First-principles data

| Compound | Space group | Case | Functional | Remark | Vacancy–solute binding energy, positive for attraction [eV] |
|---|---|---|---|---|---|
| TaB2 | P6/mmm | Rh migration by the vacancy mechanism, on Ta's site, paired with a vacancy of Ta | RPBE on r2SCAN geometries | not checked against measurements | -0.05 |
| NbN | P-6m2, no. 187 | Ir diffusion via vacancies, occupying the Nb lattice site, associated with a missing Nb atom | optB86b-vdW on r2SCAN geometries | not checked against measurements | 1.45 |
| RuSi | Pm-3m, no. 221 | Al diffusion via vacancies, occupying the Si lattice site, associated with a missing Si atom | PBEsol on r2SCAN geometries | not checked against measurements | -0.10 |
| ZrC | Fm-3m, no. 225 | Sn diffusion via vacancies, occupying the Zr lattice site, associated with a missing Zr atom | PBEsol on r2SCAN geometries | not checked against measurements | 3.04 |
| IrAl | Pm-3m, no. 221 | Sb diffusion via vacancies, occupying the Ir lattice site, associated with a missing Ir atom | r²SCAN | not checked against measurements; the ideal crystal is unstable in this method; may not be converged with the cell's size | 0.39 |
| NiAl | Pm-3m, no. 221 | Sb diffusion via vacancies, from substitutional Sb on the Ni sublattice plus an Ni vacancy, the most stable pair having Sb on an Al site | optB86b-vdW on r2SCAN geometries | not checked against measurements; may not be converged with the cell's size; the host rearranges differently round the pair and the lone vacancy | 0.59 |
| RuAl | Pm-3m, no. 221 | Mo diffusion via vacancies, from substitutional Mo on the Ru sublattice plus an Ru vacancy, the most stable pair having Mo on an Al site | PBEsol on r2SCAN geometries | not checked against measurements; the host rearranges differently round the pair and the lone vacancy | 0.42 |
| NbSi2 | P6222 | Pd migration by the vacancy mechanism, on Si's site, paired with a vacancy of Si | r²SCAN | not checked against measurements | 0.44 |
| RhSi | Pnma, no. 62 | K diffusion via vacancies, Si-site species + V_Si pair, cell setting with b < a < c | RPBE on r2SCAN geometries | not checked against measurements; the host rearranges differently round the pair and the lone vacancy | 1.52 |
| W₂C | P-31m, no. 162 | Os diffusion via vacancies, occupying the W lattice site, associated with a missing W atom | RPBE on r2SCAN geometries | not checked against measurements | 0.39 |
| VN | P-6m2, no. 187 | Mo diffusion via vacancies, occupying the V lattice site, associated with a missing V atom | r²SCAN | not checked against measurements | 0.46 |
| Ru₂Al₃ | I4/mmm, no. 139 | Ta diffusion via vacancies, occupying the Al lattice site, associated with a missing Al atom | optB86b-vdW on r2SCAN geometries | not checked against measurements; a lower, disordered structure isn't counted | 0.08 |
| WSi₂ | I4/mmm, no. 139 | Rh diffusion via vacancies, occupying the Si lattice site, associated with a missing Si atom | optB86b-vdW on r2SCAN geometries | not checked against measurements; may not be converged with the cell's size | 0.25 |
| RuTi | Pm-3m, no. 221 | Zn diffusion via vacancies, occupying the Ru lattice site, associated with a missing Ru atom | optB86b-vdW on r2SCAN geometries | not checked against measurements | 0.03 |
| Mo3Si | Pm-3n | Y migration by the vacancy mechanism, on Mo's site, paired with a vacancy of Mo | r²SCAN | not checked against measurements | 1.79 |
| Pd₂Si | P-62m, no. 189 | Ru diffusion via vacancies, occupying the Pd lattice site, associated with a missing Pd atom | optB86b-vdW on r2SCAN geometries | not checked against measurements | 0.16 |
| ZrSi2 | Cmcm | Co migration by the vacancy mechanism, on Si's site, paired with a vacancy of Si, axes c < a < b | optB86b-vdW on r2SCAN geometries | not checked against measurements | 0.74 |
| Mo₃Al | Pm-3n, no. 223 | Pt diffusion via vacancies, occupying the Mo lattice site, associated with a missing Mo atom | optB86b-vdW on r2SCAN geometries | not checked against measurements | 0.99 |
| MoP | P-6m2, no. 187 | Ga diffusion via vacancies, occupying the Mo lattice site, associated with a missing Mo atom | PBEsol on r2SCAN geometries | not checked against measurements; a structure wasn't relaxed in its final electronic state | 0.33 |
| RhAl | Pm-3m, no. 221 | Cr diffusion via vacancies, occupying the Rh lattice site, associated with a missing Rh atom | r²SCAN | not checked against measurements | 0.12 |
| TaSi₂ | P6₂22, no. 180 | Y diffusion via vacancies, occupying the Ta lattice site, associated with a missing Ta atom | r²SCAN | not checked against measurements | 0.26 |
| TiAlN₂ | I4₁/amd, no. 141 | Sb diffusion via vacancies, ordered-alloy cell, substitutional defect at N as a complex with a N monovacancy | optB86b-vdW on r2SCAN geometries | not checked against measurements | 0.98 |
| Ti2N | P42/mnm | Nb migration by the vacancy mechanism, on Ti's site, paired with a vacancy of Ti | RPBE on r2SCAN geometries | not checked against measurements | 0.16 |
| Ta₂C | P-3m1, no. 164 | Rh diffusion via vacancies, occupying the Ta lattice site, associated with a missing Ta atom | r²SCAN | not checked against measurements | 0.68 |
| Ti₂AlN | P6₃/mmc, no. 194 | Ga diffusion via vacancies, occupying the Al lattice site, associated with a missing Al atom | r²SCAN | not checked against measurements | 0.08 |
| OsAl | Pm-3m | K migration by the vacancy mechanism, on Os's site, paired with a vacancy of Os | optB86b-vdW on r2SCAN geometries | not checked against measurements | 0.68 |
| CoSi2 | Fm-3m | Pt migration by the vacancy mechanism, starting from Pt on Si's site and a vacancy of Si, whose lowest pair has Pt moved to Co's site | r²SCAN | not checked against measurements; a structure wasn't relaxed in its final electronic state; the host rearranges differently round the pair and the lone vacancy | 0.99 |
| Ti₂CN | I4₁/amd, no. 141 | Li diffusion via vacancies, ordered-alloy cell, substitutional defect at Ti as a complex with a Ti monovacancy | PBEsol on r2SCAN geometries | not checked against measurements | -0.12 |
| TiTaN2 | I41/amd | Au migration by the vacancy mechanism, an ordered alloy, on N's site, paired with a vacancy of N | PBEsol on r2SCAN geometries | not checked against measurements | 0.72 |
| NbB₂ | P6/mmm, no. 191 | Os diffusion via vacancies, occupying the Nb lattice site, associated with a missing Nb atom | optB86b-vdW on r2SCAN geometries | not checked against measurements | 0.06 |
| MoN | Pnma, no. 62 | Pt diffusion via vacancies, replacing molybdenum, paired with a molybdenum vacancy, with b < c < a | optB86b-vdW on r2SCAN geometries | not checked against measurements; the perfect host can distort, which makes this less sure; a structure wasn't relaxed in its final electronic state | 0.67 |
| Ni3Si | Pm-3m | Mo migration by the vacancy mechanism, on Ni's site, paired with a vacancy of Ni | PBEsol on r2SCAN geometries | not checked against measurements | 0.27 |